Computed values

Compound  Symmetry  System  Functional  Remark  Result
ordered Mg0.75Cd0.25Se  P-43m  -  DFT-PBE  -  volume 28 Å³/atom
Cs2Se  P2_1/c  -  DFT-PBE  -  energy relative to the P63/mmc structure -53.81 meV/atom
Pb2HfZrS6  Pmm2  -  DFT-PBE  -  energy of formation -1.0 eV/atom
NiAg7  Cmmm  -  EAM (force field)  -  bulk modulus 113 GPa
Ba4CrW2O12  R-3m  -  DFT-r2SCAN  -  net moment 0.1 μB/atom
ordered CdS0.5Se0.5  P6_3mc  -  DFT-PBE  without LO-TO splitting  top optical phonon 274 cm-1
HfZr2TiO8  P-42m  at 7.5 GPa  DFT-PBEsol  -  volume 10 Å³/atom
ordered Ge0.5Si2.5N4  Pm  -  MS2  -  mean electron mass 0.43 m_e